1. clean W(110), reaction MoO2Cl2 → MoO2Cl2* (between the inhibitors) at a full inhibitor layer of butanethiol (bound by BuSH → C4H9S* + ½ H2; 6.1 per nm²), less one molecule per cell,, 1.48 nm² cell: optB88-vdW//r2SCAN+rVV10 (remark: not checked against measurements; the inhibitors move aside, over an unknown barrier; the reference layer relaxed to a lower form) reaction energy (from the separated reactants to the adsorbed products) -4.09 eV
2. hydroxylated rutile SnO<sub>2</sub>(110) (4.7 terminal and 4.7 bridging OH per nm²), (cyclopentadienyl)tris(dimethylamido)hafnium adsorbed, 1.29 nm² cell: optB88-vdW//r2SCAN+rVV10 (remark: not checked against measurements; an electron probably moves on adsorption; sensitive to the slab's thickness) molecular adsorption energy (negative if bound) -1.16 eV
3. amorphous HfO<sub>2</sub> with 6.7 OH/nm², trimethylgallium adsorbed on a full inhibitor layer of aniline (bound by aniline + OH* → C6H6N* + H2O; 4.2 per nm²), 1.19 nm² cell: transition-state theory on optB88-vdW//r2SCAN+rVV10 (remark: not checked against measurements; one patch of a glass that a learned potential made; with estimated vibrations) Arrhenius activation energy of molecular desorption (250 °C) 0.53 eV, log10 of the rate constant of molecular desorption in s⁻¹ (150 °C) 9.8, log10 of the rate constant of molecular desorption in s⁻¹ (250 °C) 11.0, log10 of the rate constant of molecular desorption in s⁻¹ (350 °C) 11.8
4. bare Ru(0001), bis(ethylcyclopentadienyl)ruthenium adsorbed on a full inhibitor layer of (dimethylamino)dimethyl(3,3,3-trifluoropropyl)silane (bound by SiMe2(C2H4CF3)(NMe2) → SiC7H15NF3* + ½ H2; 1.9 per nm²), less one molecule per cell,, 1.57 nm² cell: r2SCAN+rVV10 (remark: not checked against measurements) molecular adsorption energy (negative if bound) -1.74 eV
5. hydroxylated m-ZrO<sub>2</sub>(-111), bridging OH coverage 4.5 nm⁻², reaction [C4H9S]* + MoO2Cl2 → Cl* + [C4H9S]MoO2Cl* at a full inhibitor layer of butanethiol (bound by BuSH + OH* → C4H9S* + H2O; 3.0 per nm²), 1.33 nm² cell: optB88-vdW//r2SCAN+rVV10 (remark: not checked against measurements) reaction energy (from the separated reactants to the separated products) 0.24 eV
6. clean TiN(100) surface, reaction C6H4N3* + H2 → benzotriazole + H* at a full inhibitor layer of benzotriazole (bound by benzotriazole → C6H4N3* + ½ H2; 5.0 per nm²), 1.78 nm² cell, gas at 10 Pa: transition-state theory on r2SCAN+rVV10 (remark: this method missed its lab check on layers' densities and losses) log10 of the rate constant of desorption of the gaseous product in s⁻¹ (250 °C) 0.5, log10 of the reaction probability per collision (250 °C) -15.2
7. disordered RuO<sub>2</sub> adlayer on Ru(0001) with surface OH coverage of 3.8 per nm² (model of native RuOx on Ru), reaction Ru(EtCp)2 → C14H17Ru* + H* (by C-H scission, and then H2O leaves to the gas; Ru(EtCp)2 = bis(ethylcyclopentadienyl)ruthenium) at a full inhibitor layer of pyridine (bound by pyridine → pyridine*; 1.9 per nm²), 1.57 nm² cell, gas at 10 Pa: transition-state theory on r2SCAN+rVV10 (remark: not checked against measurements; one patch of a glass that a learned potential made; the reference layer relaxed to a lower form; with estimated vibrations) log10 of the rate constant of desorption of the gaseous product in s⁻¹ (250 °C) 5.8, log10 of the reaction probability per collision (250 °C) -7.2
8. Si(100) (2×1) reconstructed surface with every dimer atom capped by one Cl, reaction Cl* + Si3H8 → SiH3* + SiH2(SiH3)Cl, 1.18 nm² cell: r2SCAN+rVV10 (remark: other bonds change too) length of the new Si-Si bond in the product 2.35 Å
9. clean Cu(111), bis(ethylcyclopentadienyl)ruthenium adsorbed on a full inhibitor layer of 1,2-ethanedithiol (bound by ethanedithiol → C2H5S2* + ½ H2; 6.1 per nm²), less one molecule per cell,, 1.48 nm² cell: rev-vdW-DF2//r2SCAN+rVV10 (remark: not checked against measurements; the reference layer relaxed to a lower form) molecular adsorption energy (negative if bound) -0.75 eV
10. NiSi(010) without adsorbates, in the Pnma convention that takes b as the shortest axis, reaction Hf(NMe2)4 → Hf(NMe2)3* + NMe2* (Hf(NMe2)4 = tetrakis(dimethylamido)hafnium) at a full inhibitor layer of butanethiol (bound by BuSH → C4H9S* + H*; 4.4 per nm²), 1.13 nm² cell, gas at 10 Pa: transition-state theory on r2SCAN+rVV10 (remark: not checked against measurements; crowded by its periodic images; from a constrained structure, not a true saddle; the slab has a lower form; with estimated vibrations) log10 of the prefactor of the reaction from the adsorbed state in s⁻¹ (250 °C) 8.2, log10 of the rate constant of the reaction from the adsorbed state in s⁻¹ (250 °C) -38.4
11. native cobalt oxide, modelled as wurtzite CoO(0001) with 5.7 bridging OH/nm², tricarbonyl(trimethylenemethane)ruthenium adsorbed on a full inhibitor layer of aniline (bound by aniline + OH* → C6H6N* + H2O; 3.6 per nm²), less one molecule per cell,, 1.40 nm² cell, gas at 10 Pa: transition-state theory on optB88-vdW//r2SCAN+rVV10 (remark: not checked against measurements; this method nearly closes the oxide's gap; with estimated vibrations) log10 of the equilibrium fractional coverage by the intact molecule, ignoring reactions (250 °C) -6.7
12. amorphous SiO2 with 4.1 OH per nm², reaction O-[C5H10F3Si]* + MoO2Cl2 → O-MoOCl2(O[C5H10F3Si])* at a full inhibitor layer of (dimethylamino)dimethyl(3,3,3-trifluoropropyl)silane (bound by SiMe2(C2H4CF3)(NMe2) + H* → SiC5H10F3* + C2H7N; 2.1 per nm²), 1.45 nm² cell, gas at 10 Pa: transition-state theory on ωB97M-V//r2SCAN+rVV10 (remark: not checked against measurements; an unconfirmed saddle; one patch of a glass that a learned potential made; the slab has a lower form; with estimated vibrations) log10 of the rate constant of the reaction from the adsorbed state in s⁻¹ (400 °C) -2.1
13. hydroxylated wurtzite ZnO(0001) (5.6 bridging OH/nm²), MoO2Cl2 adsorbed on a full inhibitor layer of butanethiol (bound by BuSH + OH* → C4H9S* + H2O; 5.5 per nm²), 1.44 nm² cell: r2SCAN+rVV10 (remark: the polar slab has an unscreened field) shortest distance from the molecule's Mo to an inhibitor's H 3.01 Å, height of the precursor's Mo above the undisturbed layer's top heavy atom 2.2 Å, net Bader charge of the adsorbed molecule -0.01 e
14. amorphous InGaZnO4 with 6.9 OH per nm², reaction O-H* + RuCp2 → O-Ru(C5H5)* + CpH (RuCp2 = bis(cyclopentadienyl)ruthenium), 1.16 nm² cell, gas at 10 Pa: transition-state theory on HSE06-D3(BJ)//r2SCAN+rVV10 (remark: r2SCAN+rVV10 missed its lab check on sticking probabilities; one patch of a glass that a learned potential made; the slab has a lower form; with estimated vibrations) log10 of the rate constant of the reaction from the adsorbed state in s⁻¹ (250 °C) -8.3
15. Cl-terminated Si<sub>0.5</sub>Ge<sub>0.5</sub>(100)-(2×1) (one Cl per dimer atom), reaction Cl* + PH2(tBu) → PH(tBu)* + HCl (PH2(tBu) = (tert-butyl)phosphine), 1.22 nm² cell: optB88-vdW//r2SCAN+rVV10 (remark: not checked against measurements; one random arrangement of the alloy) reaction energy (from the separated reactants to the separated products) 0.01 eV
16. hydroxylated hexagonal La<sub>2</sub>O<sub>3</sub>(0001) (10.0 OH/nm²), reaction [C4H9S]* + HfCl4 → Cl* + [C4H9S]HfCl3 at a full inhibitor layer of butanethiol (bound by BuSH + OH* → C4H9S* + H2O; 5.8 per nm²), less one molecule per cell,, 1.20 nm² cell, gas at 10 Pa: transition-state theory on optB88-vdW//r2SCAN+rVV10 (remark: not checked against measurements; from a constrained structure, not a true saddle; other bonds change too; the slab has a lower form; the surface has many forms, and lower ones may exist; the true top may be higher; with estimated vibrations) log10 of the rate constant of the reaction from the adsorbed state in s⁻¹ (250 °C) 1.4